At the r2SCAN+rVV10 level, a rearranged form of amorphous InGaZnO4 with OH, after adsorbing 5.2 HF per nm² (1.16 nm² cell) (remark: a rebuilt layer, which a real surface needn't reach; from a provisional projection; one patch of a glass that a learned potential made) shows a mean ICOHP of the intact back bonds to O before the modification (surface In bonded to 1 F of the added atoms) of -3.54 eV and a mean ICOHP of the intact back bonds to O after the modification (surface In bonded to 1 F of the added atoms) of -3.62 eV. According to r2SCAN-D4//PBE0-D3(BJ), the gas-phase reaction Ru(vtms)(CO)4 → Ru(vtms)(CO)3 + CO (vtms: vinyltrimethylsilane) (remark: this method missed its lab check) has a bond dissociation enthalpy at 298 K of 136.7 kJ/mol.